PET-OMat-S+D3(BJ) (machine-learned potential) predicts that Mg$_2$SbAs$_3$ [Cmc2$_1$] has a lowest optical phonon frequency at Γ (imaginary shown as negative) of 34.01 1/cm.